Simulation summary

At the r2SCAN+rVV10 level, an unsupported (100) slab of rutile TiO2 (space group P42/mnm) containing 6 cation layers (2×2 cell, 1 × (3 O replaced by 2 N) on each face per 54 Å² cell) (remark: not checked against measurements) shows an avg. N bond length (N CN = 3, lower-E_vac side) of 1.89 angstrom, an average Bader charge of 3-fold cation-coordinated nitrogen at the lower-vacuum-level surface of -1.36 e, an avg. O bond length (O CN = 2, lower-E_vac side) of 1.83 angstrom, an average Bader charge of 2-fold cation-coordinated oxygen at the lower-vacuum-level surface of -1.10 e, an avg. O bond length (O CN = 3, lower-E_vac side) of 2.00 angstrom and an average Bader charge of 3-fold cation-coordinated oxygen at the lower-vacuum-level surface of -1.20 e.